Simulation summary

Formula & System & Theory & Remark & Highest filled level relative to the wurtzite film's (aligned at the anions) [eV] & Lowest empty level relative to the wurtzite film's (aligned at the anions) [eV] \\
\hline
layered hexagonal (held flat) AlN with Zn on 16.7% of the cation sites and Hf on 16.7% of the cation sites & clamped to the wurtzite phase's (0001) plane at -2% biaxial strain, one quasi-random Al32Zn8Hf8N48 cell & HSE06 on r2SCAN+rVV10 geometries & not checked against measurements & 0.43 & -0.12 \\